Computed values

C9H10O4 (P-1) was studied in r2SCAN+rVV10, where its electron band mass equals 3.80 m_0.
orthorhombic ordered LaGe$_{0.5}$Si$_{0.5}$ (No. 36) was studied in DFT-r2SCAN, where its plasma frequency equals 2.93 eV, its Fermi velocity v$_{F}$ (rms) equals 3.62 ×10⁵ m/s, its electrical resistivity times electron MFP equals 21.7 ×10⁻¹⁶ Ω m², its lowest free-carrier plasma energy equals 2.50 eV, its largest principal plasma frequency equals 3.32 eV and its ρ × λ (best axis) equals 17.8 ×10⁻¹⁶ Ω m².
Within DFT-r2SCAN, tetragonal N2 Ni1 Sr2 (No. 139) is found to have a number of electrons in occupied 3d states per Ni atom of 8.4, a centroid of the occupied Ni 3d PDOS (E$_{VBM}$ = 0) of -2.04 eV, a number of electrons in occupied 2p states per N atom of 4.6 and a centroid of the occupied N 2p PDOS (E$_{VBM}$ = 0) of -1.77 eV.
orthorhombic C4 Co1 Sc3 (No. 71) was studied in DFT-r2SCAN, where its interband ε$_{2}$ averaged over 800–2500 nm equals 16.